Calculated properties

tetragonal Ga7P2As2Sb3 (I-4m2)
functional: DFT-HSE06
average electron effective mass: 0.08 m_0

MgScCuZn (F-43m)
functional: SCAN
DOS within ~0.2 eV of E_F: 0.504 states/eV per atom
mean carrier speed at the Fermi energy: 5.791 10⁵ m/s

monoclinic Rb2InAlS4 (P2/m)
functional: DFT-PBEsol
bulk modulus B_0: 52 GPa

TiIr2Al (I4/mmm)
functional: DFT-r2SCAN
DOS within ~0.2 eV of E_F: 0.226 states/eV per atom
mean carrier speed at the Fermi energy: 7.418 10⁵ m/s
free-carrier plasma energy averaged over all directions: 4.874 eV
Drude plasma frequency for light polarized in the basal plane: 1.290 eV
unscreened plasma frequency along c: 8.243 eV
direction-averaged ρλ: 15.97 10⁻¹⁶ Ω m²

NaLi2As (Fm-3m)
functional: MS2
average electron effective mass: 0.30 m_0

trigonal CsK2I3 (P-3m1)
functional: PBEsol0
volume: 47.1 Å3/atom

tetragonal KTlCl4 (I41/a)
functional: r2SCAN+rVV10
ΔE_f: -1.42 eV/atom

CuPdAg4 (C2/m)
functional: DFT-HSE06
lowest optical-branch frequency at the BZ center (negative for an imaginary mode): 70.71 cm⁻¹

tetragonal Si3CGe2 (I-4m2)
functional: MACE-MPA-0 (machine-learned potential)
remark: doubtful: it relaxed to a cell whose proportions differ from the given one's by over 8%; without LO-TO splitting
ω_max(Γ): 544 cm⁻¹

orthorhombic Ta2NbAsP2 (Amm2)
functional: DFT-PBEsol
remark: without LO-TO splitting
ω_max(Γ): 375 cm⁻¹

trigonal In5AlP4As2 (P3m1)
functional: DFT-HSE06
theoretical E_g^dir: 1.097 eV

trigonal LaScPt2Ga2 (P-3m1)
functional: optB88-vdW
ΔE_f: -1.09 eV/atom

trigonal CsYW2O8 (P-3m1)
functional: PET-MAD-S 1.6 (machine-learned potential)
lowest optical-branch frequency at the BZ center (negative for an imaginary mode): 30.22 cm⁻¹

monoclinic In3Al3P5As (Cm), in the In3Al3P5Sb lattice
functional: DFT-r2SCAN
theoretical E_g^dir: 1.742 eV

orthorhombic V6Mo3MnCr2 (Cmmm), +2.4% strain along [010], no Poisson relaxation
functional: HSE12s+SOC
theoretical E_gap: 0.00 eV

ZnGeS2 (P3m1)
functional: rev-vdW-DF2
remark: without LO-TO splitting
ω_max(Γ): 326 cm⁻¹

Mg5Se2Te3 (I-4m2), -0.8% uniaxial strain along [001]
functional: DFT-r2SCAN
strain energy: 0.128 meV atom⁻¹
uniaxial stress σ (positive in tension): -0.166 GPa

orthorhombic B4NAs3 (Pmm2)
functional: DFT-r2SCAN
lowest optical-branch frequency at the BZ center (negative for an imaginary mode): -276.9 cm⁻¹

RhSn (P63/mmc)
functional: DFT-HSE06
DOS within ~0.2 eV of E_F: 0.314 states/eV per atom
mean carrier speed at the Fermi energy: 9.374 10⁵ m/s

tetragonal KBa2SbO (P4/mmm)
functional: DFT-HSE06
volume: 30.7 Å3/atom

trigonal NaLiBe2P2 (P-3m1)
functional: r2SCAN+rVV10
volume: 15.4 Å3/atom

monoclinic Y2C3N6 (C2/m)
functional: HLE17
average electron effective mass: 0.89 m_0

rhombohedral Hf2CS (R-3m)
functional: PET-MAD-S 1.6 (machine-learned potential)
remark: without LO-TO splitting
ω_max(Γ): 596 cm⁻¹

monoclinic ScBi3Se2Te4 (Pm)
functional: rVV10
ΔE_f: -0.55 eV/atom

Mg2Si2PSb3 (C2)
functional: OFR2
volume: 27.1 Å3/atom

monoclinic HfNb2C2 (C2/m)
functional: DFT-r2SCAN
lattice parameter a: 5.426 Å
unit-cell parameter b: 9.872 Å
cell parameter along the c axis: 3.222 Å
ρ: 9.286 g/cm³
average distance from each atom to its closest neighbor: 2.207 Å
mean bond length at the Nb site for 4-fold coordination: 2.188 Å

tetragonal TaRu3Zn2 (P4/mmm)
functional: DFT-HSE06
theoretical E_gap: 0.00 eV

monoclinic Cu2CdSnSTe3 (Cm), pressure: 2 GPa
functional: DFT-r2SCAN
distance from Cu to its farthest first-shell neighbor: 2.262 Å
volume change: -3.391 %

AsNO (Cc), on the lattice of PNO
functional: DFT-PBEsol
remark: without LO-TO splitting
ω_max(Γ): 961 cm⁻¹

triclinic Po3Se4S2 (P1)
functional: optB86b-vdW
remark: doubtful: it includes the strain energy of another functional's geometry
ΔE_f: -0.06 eV/atom

Rh3Cu (P4/mmm)
functional: PET-OMAD-S (machine-learned potential)
second-order elastic constant C44: 153.5 GPa
Poisson's ratio ν_H in the Hill approximation: 0.282
polycrystalline longitudinal sound velocity: 5.958 km/s
shear sound speed (polycrystalline): 3.283 km/s
Θ_D (elastic): 462.9 K

AgIn2SbTe2 (I-4m2)
functional: CAM-B3LYP
theoretical E_g^dir: 2.682 eV